Relaxed structures from a DFT study of a Ga vacancy near the interface of SiO2 on GaN(1-100)

They can include metastable forms and reference structures, such as a clean host or a free molecule. Learned potentials proposed many of the starting structures, and made any amorphous part.

A periodic cell (Ga159H8N160O140Si70, charge -2, net moment 1 μB), relaxed in HSE06:
537
Lattice="12.7344 10.3688 0 -12.7344 10.3688 0 -0.7418 0.9081 25.2844" pbc="T T T"
N -1.838 4.695 0.427
N -1.85 15.048 0.419
N -2.134 9.813 0.522
N 1.691 10.007 0.477
Ga -1.82 2.731 0.607
N 4.565 4.837 0.63
Ga -1.799 7.999 0.647
Ga 1.352 8.159 0.604
N -11.286 10.025 0.611
Ga -1.871 13.023 0.56
Ga 1.465 13.108 0.625
N 4.585 15.203 0.64
Ga 1.391 18.401 0.613
Ga 1.395 2.807 0.7
N -5.017 4.605 0.707
N 1.388 4.75 0.682
Ga -4.965 8.035 0.702
Ga 7.732 8.013 0.7
N 10.864 9.87 0.661
N -5.027 14.969 0.707
N 1.414 15.099 0.66
Ga -1.8 18.28 0.662
Ga -8.179 8.054 0.809
Ga 4.521 8.082 0.794
N -8.14 10.01 0.835
N 4.668 10.025 0.785
Ga 4.615 13.237 0.816
Ga -8.154 13.251 0.815
N -5.082 9.993 0.88
N 7.723 9.983 0.904
Ga -5.015 13.045 0.956
Ga 7.749 13.064 0.955
Ga -0.216 0.233 1.51
Ga -0.25 5.473 1.477
Ga -3.396 15.711 1.546
Ga -0.244 15.747 1.468
N -0.222 2.179 1.591
Ga -3.389 5.368 1.556
Ga 2.955 5.505 1.595
N -0.194 7.401 1.599
N -0.213 12.831 1.559
Ga 2.971 15.833 1.595
N -3.392 17.666 1.631
N -0.181 17.717 1.592
Ga -6.554 5.43 1.657
Ga 6.161 5.429 1.65
N -3.4 7.289 1.651
N -6.574 7.37 1.687
N 2.914 7.426 1.676
N 6.151 7.371 1.682
Ga -3.367 10.545 1.699
Ga -9.761 10.65 1.698
Ga 2.972 10.632 1.662
Ga 9.358 10.574 1.729
N -3.349 12.511 1.732
N 9.421 12.517 1.741
N -9.767 12.598 1.695
N 3.01 12.603 1.687
N 2.92 17.781 1.675
Ga -6.598 10.632 1.827
Ga 6.156 10.629 1.82
N -6.644 12.574 1.846
N 6.14 12.57 1.845
Ga -0.224 2.83 3.42
N -3.384 4.76 3.432
N -0.23 4.784 3.356
N 2.969 4.806 3.438
Ga -0.207 8.083 3.421
N -3.39 15.137 3.424
N -0.227 15.148 3.367
N 2.977 15.177 3.441
Ga -0.202 18.357 3.423
N -0.206 20.326 3.385
Ga -3.355 2.817 3.53
Ga 2.961 2.857 3.508
Ga -9.792 8.017 3.501
Ga -6.571 7.999 3.52
Ga -3.377 7.972 3.466
Ga 2.932 8.033 3.493
Ga 6.152 7.997 3.516
Ga 9.35 7.96 3.464
N -3.398 9.927 3.532
N 9.357 9.919 3.532
N -9.775 9.976 3.507
N 2.982 9.988 3.5
Ga -3.363 13.175 3.516
Ga -0.218 13.162 3.461
Ga 2.97 13.212 3.497
N -6.587 15.17 3.497
N 6.159 15.168 3.5
N -6.595 9.949 3.61
N -0.208 9.947 3.595
N 6.156 9.947 3.604
Ga -6.593 13.22 3.612
Ga 6.159 13.217 3.612
Ga -1.785 5.429 4.345
Ga 1.349 5.442 4.335
Ga -1.791 15.774 4.346
Ga 1.357 15.786 4.341
N -1.767 2.17 4.423
N 1.353 2.199 4.389
Ga -4.958 5.424 4.39
Ga 4.54 5.448 4.396
N -8.195 7.386 4.428
N -4.978 7.364 4.431
N -1.786 7.357 4.402
N 1.364 7.372 4.42
N 4.542 7.389 4.43
N 7.761 7.363 4.421
Ga -11.384 10.614 4.374
Ga -4.962 10.591 4.445
Ga -1.759 10.572 4.384
Ga 1.34 10.598 4.37
Ga 4.538 10.612 4.447
Ga 7.77 10.59 4.448
Ga 10.966 10.584 4.383
N -1.786 12.552 4.425
N 1.375 12.577 4.395
Ga -4.969 15.786 4.385
Ga 4.552 15.808 4.398
N -1.778 17.729 4.393
N 1.357 17.741 4.418
Ga -8.197 10.614 4.455
N 7.783 12.549 4.459
N -8.206 12.568 4.466
N -4.968 12.556 4.453
N 4.547 12.572 4.463
Ga -1.791 2.83 6.238
Ga 1.36 2.838 6.218
N -4.97 4.783 6.239
N -1.796 4.781 6.208
N 1.363 4.789 6.198
N 4.556 4.796 6.243
Ga -1.78 8.022 6.222
Ga 1.371 8.032 6.236
N -11.368 9.969 6.22
N 10.952 9.956 6.23
Ga -1.798 13.189 6.239
Ga 1.37 13.195 6.221
N -4.976 15.155 6.236
N -1.799 15.153 6.209
N 1.367 15.158 6.202
N 4.562 15.165 6.244
Ga -1.779 18.37 6.23
Ga 1.371 18.381 6.248
Ga -8.188 8.015 6.263
Ga -4.975 8.012 6.256
Ga 4.543 8.02 6.261
Ga 7.756 8.006 6.252
N -8.194 9.967 6.278
N -4.987 9.964 6.284
N -1.815 9.968 6.275
N 1.4 9.98 6.262
N 4.557 9.971 6.279
N 7.763 9.958 6.279
Ga -8.187 13.212 6.273
Ga -4.972 13.198 6.268
Ga 4.557 13.209 6.27
Ga 7.772 13.199 6.272
Ga -3.374 5.425 7.149
Ga -0.216 5.434 7.14
Ga 2.947 5.438 7.133
Ga -0.206 10.594 7.145
Ga -6.573 15.797 7.146
Ga -3.38 15.786 7.15
Ga -0.216 15.789 7.144
Ga 2.954 15.798 7.136
Ga 6.168 15.797 7.148
N -0.214 2.187 7.162
N -6.589 7.378 7.173
N -3.372 7.372 7.165
N -0.198 7.382 7.206
N 2.955 7.385 7.208
N 6.149 7.378 7.171
Ga -9.789 10.609 7.16
Ga -6.589 10.607 7.159
Ga -3.384 10.604 7.17
Ga 2.961 10.609 7.174
Ga 6.155 10.606 7.158
Ga 9.365 10.602 7.154
N -9.788 12.563 7.152
N -6.578 12.566 7.17
N -3.388 12.565 7.193
N -0.214 12.56 7.16
N 2.962 12.569 7.158
N 6.168 12.565 7.17
N 9.36 12.558 7.189
N -3.37 17.739 7.159
N -0.199 17.744 7.206
N 2.952 17.752 7.205
Ga -0.207 20.971 7.156
Ga -0.223 2.839 8.978
N -3.38 4.785 9.001
N -0.221 4.795 8.993
N 2.953 4.796 8.974
Ga -6.592 8.017 9.003
Ga -3.365 8.019 8.983
Ga -0.181 8.021 9.046
Ga 6.143 8.017 9.001
N -9.781 9.97 8.994
N -6.595 9.968 8.989
N -3.393 9.973 9.011
N -0.204 9.968 9.001
N 2.968 9.972 9.011
N 6.15 9.967 8.988
N 9.355 9.971 8.992
Ga -9.777 13.208 8.966
Ga -6.572 13.211 8.99
Ga -3.394 13.203 9.021
Ga -0.223 13.2 8.975
Ga 2.965 13.206 8.969
Ga 6.168 13.21 8.99
Ga 9.345 13.204 9.018
N -6.565 15.164 8.995
N -3.383 15.155 9.001
N -0.22 15.16 8.995
N 2.957 15.166 8.977
N 6.171 15.163 8.996
Ga -3.364 18.383 8.982
N -0.205 20.332 8.994
Ga 2.957 8.028 9.052
Ga -0.181 18.383 9.051
Ga 2.956 18.393 9.053
N -1.799 2.201 9.943
N 1.368 2.179 9.864
Ga -4.965 5.408 9.931
Ga -1.804 5.417 9.946
Ga 4.556 5.443 9.87
Ga 1.369 5.458 9.904
N -4.972 7.36 9.865
N 7.765 7.361 9.862
Ga -11.357 10.582 9.932
Ga -8.187 10.595 9.905
Ga -5.004 10.626 9.878
Ga -1.79 10.608 9.905
Ga 1.381 10.58 9.932
Ga 4.558 10.595 9.912
Ga 7.74 10.625 9.871
Ga 10.947 10.609 9.905
N 1.372 12.548 9.863
N -8.172 12.556 9.869
N -1.802 12.571 9.942
N 4.572 12.557 9.873
Ga -4.967 15.776 9.932
Ga -1.804 15.78 9.945
Ga 1.371 15.822 9.904
Ga 4.56 15.81 9.873
N -8.186 7.392 9.983
N -1.782 7.37 9.954
N 4.551 7.392 9.983
N -4.999 12.583 9.957
N 7.744 12.581 9.955
N -1.781 17.736 9.951
N 1.401 7.402 10.082
N 1.4 17.768 10.08
Ga 1.375 2.875 11.634
Ga -4.963 8.037 11.643
Ga 7.773 8.037 11.641
Ga 1.378 13.24 11.634
N 1.36 4.837 11.718
N 4.561 4.806 11.677
N -8.205 9.961 11.729
N -5.018 9.982 11.68
N -1.788 9.956 11.728
N 4.538 9.961 11.735
N 7.724 9.982 11.673
N 10.949 9.955 11.724
Ga -8.183 13.218 11.662
Ga 4.557 13.216 11.665
N 1.362 15.204 11.717
N 4.563 15.174 11.68
Ga -1.793 2.851 11.773
N -4.947 4.778 11.798
N -1.829 4.799 11.805
Ga -8.159 8.026 11.841
Ga -1.778 8.008 11.769
Ga 4.577 8.026 11.842
N -11.35 9.933 11.758
N 1.387 9.935 11.764
Ga -5.022 13.205 11.812
Ga -1.794 13.217 11.772
Ga 7.716 13.204 11.81
N -4.947 15.148 11.8
N -1.828 15.167 11.803
Ga -1.777 18.376 11.767
Ga 1.409 8.015 12.006
Ga 1.41 18.381 12.006
N -9.787 12.6 12.517
N 2.952 12.598 12.517
N -0.164 2.148 12.613
Ga 2.984 5.415 12.65
N -6.485 7.335 12.61
N 6.253 7.335 12.609
N -3.415 7.424 12.649
Ga -3.411 10.583 12.589
Ga 9.327 10.584 12.587
N -3.397 12.518 12.639
N -0.163 12.518 12.61
N 9.34 12.517 12.64
Ga -6.589 15.748 12.647
Ga 6.148 15.747 12.649
N -3.413 17.794 12.646
Ga -0.214 5.371 12.747
Ga -6.604 10.548 12.665
Ga -0.203 10.547 12.689
Ga 6.138 10.547 12.666
Ga -9.776 10.618 12.713
Ga 2.962 10.615 12.716
N -6.646 12.512 12.724
N 6.095 12.511 12.727
Ga -0.213 15.738 12.744
Ga 2.985 15.779 12.65
Ga -0.202 20.915 12.688
Ga -3.393 5.442 12.809
Ga -3.39 15.813 12.807
N -0.243 7.326 12.909
N -0.242 17.693 12.905
N 3.106 7.37 13.105
N 3.103 17.737 13.102
H -3.367 12.787 13.622
H 9.369 12.789 13.622
Si 0.038 2.763 14.241
O -0.192 4.34 14.249
O 2.881 4.449 14.15
O -6.642 9.537 14.187
O 6.104 9.536 14.188
O -3.573 9.776 14.186
O 9.163 9.776 14.184
H -9.856 10.29 14.197
H 2.89 10.289 14.201
Si 0.04 13.133 14.238
Si -9.843 13.234 14.155
Si 2.895 13.23 14.156
O -0.179 14.712 14.247
O -6.753 14.778 14.176
O 2.886 14.814 14.151
O 5.988 14.778 14.18
Si -3.515 18.552 14.248
Si -6.362 7.968 14.252
Si 6.377 7.967 14.251
Si -3.518 8.184 14.25
O -0.232 9.617 14.266
Si -6.985 13.21 14.325
Si 5.757 13.209 14.328
O -0.225 19.983 14.263
Si -0.587 8.081 14.511
Si -0.584 18.447 14.507
O -3.292 5.038 14.591
O -3.253 15.428 14.59
O 1.508 2.306 14.781
O -8.468 12.726 14.815
O 1.509 12.669 14.775
O 4.273 12.724 14.816
O -7.523 7.081 14.943
O 5.216 7.079 14.943
Si 3.639 7.482 14.882
O -4.906 7.607 14.887
O 7.833 7.604 14.886
O -2.131 7.757 14.934
Si 3.634 17.85 14.876
O -2.128 18.132 14.934
O -1.087 12.308 15.047
O -1.071 1.923 15.058
O -6.081 12.531 15.441
O 6.664 12.532 15.445
O -9.05 8.914 15.673
O 3.699 8.913 15.684
O 2.852 6.45 15.838
O 0.156 7.397 15.761
O 2.852 16.818 15.835
O 0.158 17.757 15.755
Si -3.384 4.712 16.161
Si -3.367 15.098 16.157
O -4.844 4.146 16.527
O -4.831 14.521 16.479
Si -1.372 2.295 16.595
O -2.368 3.53 16.577
Si -1.363 12.68 16.59
O -2.342 13.931 16.595
Si -5.458 13.093 16.815
Si 7.258 13.082 16.837
O -4.467 11.881 17.116
O 8.237 11.863 17.159
O 0.044 13.096 17.246
O 0.015 2.729 17.282
O -3.108 5.865 17.252
Si -8.84 9.163 17.278
Si 3.899 9.159 17.291
O -3.133 16.252 17.262
Si 0.095 7.593 17.38
O -1.953 11.419 17.4
O 10.766 11.4 17.397
Si 0.096 17.953 17.374
Si 2.782 6.414 17.469
Si 2.788 16.784 17.465
O 0.404 9.165 17.592
O -9.946 10.29 17.64
O 2.797 10.29 17.644
O 0.398 19.527 17.585
O 1.242 6.586 17.924
O 1.247 16.954 17.921
O -9.104 7.708 17.952
O 3.627 7.703 17.957
O -7.454 9.631 17.991
O 5.281 9.618 18.021
O 3.41 5.093 18.147
O 6.281 13.327 18.079
O -6.408 13.355 18.074
O 3.422 15.469 18.145
O -1.253 7.29 18.191
Si -3.371 11.459 18.182
Si 9.362 11.459 18.201
O -1.251 17.651 18.186
Si -11.292 9.982 18.484
Si 1.448 9.993 18.49
Si -2.619 6.545 18.628
Si -2.618 16.916 18.636
Si 0.435 2.502 18.823
O -3.729 10.029 18.75
O 9.028 10.043 18.815
Si 0.439 12.884 18.797
O 1.657 3.453 19.119
O -3.806 7.522 19.107
O -11.92 11.33 19.061
O 0.828 11.349 19.05
O 1.649 13.847 19.103
O -3.788 17.902 19.141
Si 3.114 4.024 19.337
O -3.322 12.606 19.32
O 9.437 12.622 19.322
Si 3.1 14.417 19.346
O -8.567 13.184 19.355
O 4.152 13.209 19.412
Si -6.984 12.942 19.515
Si 5.731 12.937 19.538
Si 5.62 9.848 19.62
Si -7.102 9.861 19.586
O 1.852 9.022 19.684
O -0.788 13.323 19.723
O 1.853 19.37 19.672
O -0.767 2.932 19.786
Si -4.18 8.914 19.812
O -6.679 11.398 19.809
O 6.021 11.392 19.845
O -2.31 5.62 19.942
Si 8.557 8.916 19.853
O -2.298 15.987 19.943
O -5.796 8.99 20.021
O 6.944 8.997 20.055
Si -2.133 2.401 20.441
Si -2.124 12.754 20.409
O -8.421 9.595 20.506
O 4.312 9.552 20.542
O -6.35 13.79 20.741
O 6.403 13.785 20.746
O 3.152 4.667 20.805
Si -9.806 8.799 20.842
O 3.098 15.095 20.798
O 3.333 7.216 20.864
Si 2.914 8.757 20.853
O -1.8 11.261 20.88
O 3.35 17.637 20.938
O 10.878 11.287 20.975
O -4.56 15.679 21.148
O -4.572 5.33 21.165
O 5.493 5.82 21.223
O -3.297 9.109 21.158
O 9.429 9.106 21.218
O 5.474 16.174 21.221
Si -2.971 5.094 21.339
Si -2.96 15.439 21.331
O -2.643 3.51 21.483
Si 3.894 5.887 21.523
O -2.62 13.86 21.465
Si -6.034 15.153 21.548
Si 3.883 16.27 21.541
Si 6.692 15.153 21.556
O -0.683 8.978 21.777
Si -2.012 9.921 21.767
O -0.666 19.367 21.769
Si -2.016 20.282 21.807
O -10.673 9.184 22.135
O 2.05 9.059 22.16
O -2.384 5.762 22.718
O -2.389 16.12 22.715
Si 0.571 9.264 22.813
Si 0.585 19.678 22.793
O 3.488 5.808 23.095
O -12.433 10.89 23.116
O 0.375 10.86 23.08
O 3.485 16.166 23.113
O -2.257 10.472 23.238
O -6.019 15.042 23.164
O 6.692 15.04 23.173
O 10.545 10.405 23.325
O -4.629 11.111 23.673
O 2.743 11.344 23.673
O 8.247 11.031 23.83
O -4.459 6.578 23.942
O -7.365 11.075 23.873
O 5.493 11.103 23.86
O -10.137 11.255 23.858
O -4.463 16.958 23.952
Si -2.852 6.464 24.122
O -7.1 6.806 24.132
O 5.632 6.798 24.13
Si -2.859 16.811 24.119
O 0.559 18.815 24.149
O 0.515 8.404 24.168
Si 1.198 11.63 24.226
Si -5.831 5.844 24.265
Si -3.093 11.374 24.261
Si 9.77 11.389 24.307
Si -11.661 11.661 24.279
O -2.753 12.961 24.326
O 0.886 13.216 24.304
Si -5.833 16.207 24.264
O -2.604 2.578 24.387
O 0.763 2.851 24.385
Si 4.039 6.622 24.372
O -2.298 7.913 24.388
Si 4.047 16.983 24.382
O -2.294 18.271 24.378
O -9.252 8.091 24.528
O 3.493 8.1 24.517
H -5.683 8.709 24.475
H 7.048 8.716 24.472
Si -5.919 11.542 24.515
Si 6.903 11.545 24.549
Si -8.738 11.673 24.513
Si 4.08 11.692 24.46
O -8.721 13.266 24.555
O 4.172 13.286 24.559
O -5.884 13.116 24.675
O 7.046 13.113 24.674
H 0.674 6.013 25.008
H 0.699 16.362 24.986
